Na6AsPS8 (Pm) / PET-MAD-S 1.6 (machine-learned potential) / bulk modulus 26 GPa
FeCo2 (R3m) / vdW-DF-cx / density of states within about 0.4 eV of the Fermi level 1.151 states/eV per atom / spin polarisation near the Fermi level -44.77 % / largest spin moment on one atom 2.679 μB
Pb3Se2S (Cmcm) / DFT-LDA / formation energy -0.6 eV/atom
Zr3S3Se2Te (P3m1) / HSE06+D3(BJ) (remark: doubtful) / density of states within about 0.4 eV of the Fermi level 0.149 states/eV per atom
HfZrTi4N6 (P3m1), N_i⁰ defect, 48 atoms per supercell / DFT (PBEsol) / density of states within about 0.4 eV of the Fermi level 0.364 states/eV per atom
La4GeSb, (001)-oriented film, film thickness ~9 Å, plane indexed on the ordered lattice / DFT (r2SCAN) / density of states within about 0.2 eV of the Fermi level 1.327 states/eV per atom
TiPdGe (P-6m2) / r²SCAN+rVV10 / density of states within about 0.2 eV of the Fermi level 0.455 states/eV per atom / mean Fermi velocity 4.036 10⁵ m/s
InGa3Sb4 (R3m), V_In⁰ defect (site 2 of 2), 48 atoms per supercell / DFT-LDA / calculated gap between filled and empty levels 0.000 eV